Calculated properties

We ran r2SCAN on a Ga atom (neighbours O at 1.82, 1.87, 1.94, 1.95 and 2.05 Å; nearest metal Ga at 2.85 Å; 3.02 Å from the defect) at an O vacancy (charge +2; the missing O was bonded to 3 Ga; nearest metals Ga at 2.6 Å, Ga at 2.7 Å, Ga at 2.8 Å, Ga at 3.0 Å and Ga at 3.4 Å) in amorphous Ga-Zn oxide (Ga:Zn = 5:1) (remark: not checked against measurements; a learned potential made the glass; without the cell's charged background, about 0.2 eV higher per unit of positive charge; with the core hole its sign may differ) and found that its Ga 1s binding energy shift in the initial-state approximation, relative to the Ga mean in the pristine film is -0.18 eV and its ΔEB(Ga 1s, initial state) with respect to the same site in the defect-free cell is -0.41 eV. We ran r2SCAN on a Ga atom (bonded to 4 O; 2.84 Å from the defect) at an O vacancy with one H 2.5 Å away (charge -1; as H on metal; the missing O was bonded to 3 Ga; the metals nearest to the vacant site are Ga at 1.1 Å, Ga at 1.6 Å, Ga at 2.5 Å, Ga at 3.1 Å and Ga at 3.4 Å) in amorphous Ga2O3 (remark: not checked against measurements; a learned potential made the glass; metals trap two of the electrons; without the cell's charged background, about 0.2 eV higher per unit of positive charge; with the core hole its sign may differ) and found that its Ga 1s binding energy shift in the initial-state approximation, relative to the Ga mean in the pristine film is 0.17 eV and its ΔEB(Ga 1s, initial state) with respect to the same site in the defect-free cell is 0.04 eV. When a Ga atom (bonded to 4 O; 2.32 Å from the defect) at interstitial H (charge +1; as a hydroxyl; nearest metals Ga at 2.3 Å, Ga at 2.5 Å, In at 2.8 Å, Ga at 2.8 Å and In at 3.3 Å) in amorphous In-Ga oxide (In:Ga = 1:5) is calculated with r2SCAN (remark: not checked against measurements; a learned potential made the glass; includes a lasting rearrangement of the glass; without the cell's charged background, about 0.2 eV higher per unit of positive charge; with the core hole its sign may differ), the Ga 1s binding energy shift in the initial-state approximation, relative to the Ga mean in the pristine film is 0.26 eV and the ΔEB(Ga 1s, initial state) with respect to the same site in the defect-free cell is -0.01 eV.